{"compound": "C26H16Se2", "space_group": "P2/c", "method": "r2SCAN+D3(BJ)", "computed min. direct gap [eV]": 2.535}
{"compound": "Ag2CdSnTe4", "space_group": "I-42m", "system": "+2% uniaxial strain along [001], other dimensions held", "method": "HSE06", "computed min. direct gap [eV]": 0.529}
{"compound": "Ca2Ta2O7 (calcium pyrotantalate)", "space_group": "Fd-3m", "system": "under uniaxial strain of +1% in the [110] direction", "method": "LAK", "computed min. direct gap [eV]": 2.740}
{"compound": "CsHP2MoO9", "space_group": "P21/c", "method": "DD-r2SCANH+SOC", "computed min. direct gap [eV]": 6.938}
{"compound": "Ba2TiOS3", "space_group": "Immm", "system": "in the unit cell of Ba2HfOS3", "method": "rSCAN", "computed min. direct gap [eV]": 1.066}
{"compound": "Cu3AuS2", "space_group": "R32", "system": "+4.5% uniaxial strain along [0001]", "method": "mBJ", "computed min. direct gap [eV]": 1.650}
{"compound": "Mg3Cd2ZnTe6", "space_group": "P-4m2", "method": "HSE06", "computed min. direct gap [eV]": 2.334}
{"compound": "C13H6Te12", "space_group": "P-1", "method": "HSE06+D3(BJ)", "remark": "doubtful", "computed min. direct gap [eV]": 0.751}